| Compound | Space group | Method | Shear modulus [GPa] | Young's modulus [GPa] | experimental value |
|---|---|---|---|---|---|
| KNa$_2$Sb | #225 | r2SCAN+rVV10 | 16 | 39 | - |
| CaLa$_2$Se$_4$ | #122 | r2SCAN+rVV10 | 33 | 85 | - |
| Ti$_4$O | #13 | r²SCAN | 73 | 189 | - |
| Zr$_5$AuIn$_2$ | #123 | PBEsol | 44 | 116 | - |
| KBiO$_2$ | #15 | r²SCAN | 19 | 49 | - |
| Cs$_2$NdP$_5$O$_{15}$ | #9 | r²SCAN | 27 | 72 | - |
| Y2FeCrO6 | P21/c | r²SCAN | 95 | 247 | - |
| LuAlO$_3$ | #62 | r2SCAN+rVV10 | 131 | 329 | - |
| Al$_2$BiSb | #122 | r2SCAN+rVV10 | 29 | 74 | - |
| Sr$_2$CuO$_2$Br | #166 | r2SCAN+U+rVV10 | 20 | 54 | - |
| K2MnCr2S6 | C2/m | r²SCAN | 29 | 73 | - |
| BaMn$_2$O$_4$ | #14 | r2SCAN+U | 44 | 113 | - |
| LiHf$_3$N$_4$ | #139 | r²SCAN | 179 | 430 | - |
| CaFeO4 | I41/a | r²SCAN | 36 | 94 | - |
| K$_2$Te$_3$ | #62 | r2SCAN+rVV10 | 10 | 25 | - |
| Hf$_2$TiO$_6$ | #60 | r²SCAN | 74 | 194 | - |
| A15 Zr3Sn | Pm-3n | r²SCAN | 48 | 126 | - |
| Hf3ZrN4 | Pm-3m | r²SCAN | 165 | 413 | - |
| Mg(ClO$_4$)$_2$ | #14 | r²SCAN | 22 | 55 | - |
| CrTiO$_4$(SO$_4$) | #1 | r2SCAN+U | 19 | 47 | - |
| Y$_3$Au$_4$Zn$_2$ | #38 | r²SCAN | 30 | 82 | - |
| ScAlO$_3$ | #148 | r²SCAN | 106 | 274 | ScAlO3 (perovskite, Pnma): shear modulus 140 GPa (isotropic aggregate) |
| Bi$_7$Ta$_3$O$_{18}$ | #1 | r2SCAN+rVV10 | 52 | 131 | - |
| Ca$_2$Cu$_2$Ga | #71 | r²SCAN | 29 | 74 | - |